When a slab model of the tetragonal ZrO2 (110) surface (P42/nmc, free-standing, 2 cation layers) (hkl in the 3.6 × 3.6 × 5.2 Å cell setting, 2 H2O/26 Å² adsorbed on each face) is calculated with r2SCAN on r2SCAN+rVV10 geometries (remark: the same calculation in r2SCAN+rVV10 missed its lab check), the E_surf (mean of both faces, relative to the crystal and free H2O at 0 K) is -0.24 J/m^2.